DFT results

1. (110)-oriented 3C-AlN surface, slab thickness = 6.2 Å: RPBE calculated band-gap energy 2.56 eV; vs expt.: bulk AlN (zincblende, F-43m): band gap = 5.34 eV
2. MgCd2ZnO4 (space group P3m1), (11-20) surface, 6.8 Å film: GGA-PBEsol EA 4.68 eV
3. (100)-oriented SnSiO4 surface (space group Pmn2_1, #31), slab thickness = 4.4 Å: PBE0@PBE EA 6.47 eV
4. (10-10)-oriented Y2CO surface (space group R-3m, #166), slab thickness = 4.0 Å: MACE-MPA-0 (machine-learned potential) surface energy 1.42 J/m^2